Calculated properties

According to the Bethe-Salpeter equation (on r²SCAN's bands), BrCl (P31, #144) has a Bethe-Salpeter binding energy Eb of the first singlet exciton of 1.152 eV, an energy separation from S1 to the first bright excitonic state of 0.000 meV, a total oscillator strength of the first bright excitonic transition of 0.28 per nm³, an oscillator strength of the first bright exciton along its strongest polarization direction of 0.8 per nm³ and an energy of the lowest singlet exciton relative to the lowest triplet of 652.5 meV.
According to DFT-r2SCAN, LaZn4Ga (Cmmm) has a computed E_gap of 0.00 eV.